compound & symmetry & functional & lowest optical phonon at the zone centre (negative if imaginary) [cm⁻¹] \\
\hline
AlCoNb2 & F-43m, #216 & MACE-MPA-0 (machine-learned potential) & 148.4 \\